Simulation summary

ScC(210) surface (No. 62), terminated by C over Sc by DFT-r2SCAN → outer atoms move out from slab middle (C) -0.47 Å
CsNiCl3(11-20) surface (No. 194), terminated by Cl over CsNiCl by r2SCAN+U+rVV10 → outer atoms move out from slab middle (Cl) -0.08 Å
NiP2O6 (C2/c), (110) surface, ending in half a plane of Ni over Ni and O by r2SCAN+U → outer atoms move out from slab middle (Ni) -0.92 Å
La3P2Te(0001) surface (No. 164), terminated by half a layer of Te over La by r2SCAN+rVV10 → outer atoms move out from slab middle (Te) -0.12 Å
CuP15(1-10) surface (No. 2), terminated by 2 P over P by r2SCAN+rVV10 → outer atoms move out from slab middle (P) 0.07 Å
TiVO4 (P21/c), (10-1) surface, ending in 2 O over TiV by r2SCAN+U → outer atoms move out from slab middle (O) 0.05 Å
β-CdP2(101) surface (No. 96), terminated by Cd (out of CdP) over P (out of CdP) and P by DFT-r2SCAN → outer atoms move out from slab middle (Cd) -1.24 Å
Sr2La2MgRuO8(001) surface (No. 2), terminated by half a layer of O over 2 Sr by DFT-r2SCAN → outer atoms move out from slab middle (O) -0.05 Å
FeSi-type PdGa(110) surface, terminated by Ga over PdGa by DFT-r2SCAN → outer atoms move out from slab middle (Ga) -0.08 Å
Y3ScO6(21-34) surface (No. 148), terminated by YO over YO and O by DFT-r2SCAN → outer atoms move out from slab middle (Y) -0.23 Å, outer atoms move out from slab middle (O) -0.04 Å
LaRh2Ge2 (I4/mmm), (001) surface, ending in half a plane of La over Ge by DFT-r2SCAN → outer atoms move out from slab middle (La) -0.47 Å
M-fergusonite TbNbO4(110) surface, terminated by TbO over O by DFT-r2SCAN → outer atoms move out from slab middle (O) 0.16 Å, outer atoms move out from slab middle (Tb) -0.30 Å
Pr2O2Te(101) surface (No. 139), terminated by Pr over O by DFT-r2SCAN → outer atoms move out from slab middle (Pr) -0.25 Å
B2 MnZn (Pm-3m), (111) surface, ending in half a plane of Zn over Mn by DFT-r2SCAN → outer atoms move out from slab middle (Zn) -0.21 Å
rock-salt NbC (Fm-3m), (100) surface, ending in NbC over NbC by DFT-r2SCAN → outer atoms move out from slab middle (Nb) -0.15 Å, outer atoms move out from slab middle (C) 0.02 Å
Sn5Te6(01-12) surface (No. 166), terminated by Sn over Te, Te, Te, Sn, Sn and Sn by r2SCAN+rVV10 → outer atoms move out from slab middle (Sn) -0.17 Å
Ba6Si2O(010) surface (No. 14), terminated by Ba over Ba and Si by DFT-r2SCAN → outer atoms move out from slab middle (Ba) -0.18 Å
AlWO4(20-1) surface (No. 12), terminated by O over O and Al by r2SCAN+U → outer atoms move out from slab middle (O) -0.15 Å
Ga2SnO4(010) surface (No. 40), terminated by half a layer of O over Sn by DFT-r2SCAN → outer atoms move out from slab middle (O) -0.05 Å
LuBiO3(001) surface (No. 62), terminated by 2 O over O by DFT-r2SCAN → outer atoms move out from slab middle (O) -0.16 Å
DyCr6Ge6(100) surface (No. 38), terminated by half a layer of DyGe2 over 3 Cr by DFT-r2SCAN → outer atoms move out from slab middle (Dy) -0.06 Å, outer atoms move out from slab middle (Ge) -0.07 Å
Rb2Ni(H2P2O7)2·2H2O (P-1), (010) surface, ending in half a plane of O over H and O by r2SCAN+U → outer atoms move out from slab middle (O) -0.39 Å
ZnInF3(010) surface (No. 63), terminated by In over 2 F by r2SCAN+rVV10 → outer atoms move out from slab middle (In) -0.14 Å
Ca6GaN5(10-11) surface (No. 193), terminated by CaN over Ca by DFT-r2SCAN → outer atoms move out from slab middle (N) -0.36 Å, outer atoms move out from slab middle (Ca) 0.02 Å
Bi2MgO4(20-1) surface (No. 12), terminated by Bi over O by DFT-r2SCAN → outer atoms move out from slab middle (Bi) -0.18 Å
YbNi2Ge2(001) surface (No. 139), terminated by half a layer of Yb over Ge by DFT-r2SCAN → outer atoms move out from slab middle (Yb) -0.38 Å
C7H6CuMo2N4O7(102) surface (No. 2), terminated by O over O and OH by r2SCAN+rVV10 → outer atoms move out from slab middle (O) 0.06 Å
KCdZn2(BO3)2F(0001) surface (No. 163), terminated by half a layer of KF over Zn by DFT-r2SCAN → outer atoms move out from slab middle (F) 0.06 Å, outer atoms move out from slab middle (K) -0.14 Å
B2 ScCu(111) surface (No. 221), terminated by half a layer of Cu over Sc by DFT-r2SCAN → outer atoms move out from slab middle (Cu) -0.43 Å
stannite Ag2CdSnS4(102) surface, terminated by Ag2CdSnS4 over Ag2CdSnS4 by r2SCAN+rVV10 → outer atoms move out from slab middle (Cd) -0.50 Å, outer atoms move out from slab middle (Sn) -0.70 Å
Na5Al3F14 (P4/mnc), (100) surface, ending in half a plane of F over 2 Na by DFT-r2SCAN → outer atoms move out from slab middle (F) 0.04 Å
VRh (Cmmm), (010) surface, ending in Rh over 2 V by DFT-r2SCAN → outer atoms move out from slab middle (Rh) -0.15 Å